First-principles data

According to r2SCAN meta-GGA, YTi5N4 (space group C2/m) has a bulk elastic modulus of 191 GPa.